Calculated properties

Within HSE06+D3(BJ), a W vacancy near the interface of amorphous HfO2 on monolayer WSe2 (3.2 Å into the monolayer WSe2 from interface 2, at a site bonded to 6 Se) (remark: one site in one model; the carrier is trapped on other atoms nearby; not converged with the cell's size; this method missed its lab check) is found to have a frozen-geometry -3 → -4 transition level above the valence-band top of monolayer WSe₂ of 1.78 eV, an E(q = -4, geometry of q = -3) − E(q = -4, relaxed geometry) of 0.41 eV, a frozen-geometry -4 → -3 transition level above the valence-band top of monolayer WSe₂ of 1.31 eV, an E(q = -3, geometry of q = -4) − E(q = -3, relaxed geometry) of 0.06 eV and a configuration-coordinate difference ΔQ between the -3 and -4 charge states of 3.2 amu^½ Å.